Calculated properties

We ran HSE06 on a regular Si atom (as a self-trapping site) near the interface of SiO2 on Si(001) (model 2) (2.2 Å into the amorphous SiO2 from interface 2, at a site bonded to 4 O, Fermi level at the VBM of Si) (remark: one site in one model; not checked against measurements) and found that its formation energy from the neutral site as built, charge 0 is 0.00 eV.